DFT results

SiO2 (space group P6222) by vdW-DF2 -> lowest Γ-point phonon frequency excluding acoustic modes (imaginary reported as negative) -68.05 cm⁻¹